{"formula": "rhombohedral PbSb₂Te₄", "sg": "R3̄m", "xc": "HSEsol", "computed E_g^dir [eV]": 0.389}
{"formula": "tetragonal PtCdPb", "sg": "P4/nmm", "xc": "SevenNet-l3i5 (machine-learned potential)", "E − E(F4̄3m ordering) [meV per atom]": 47.71}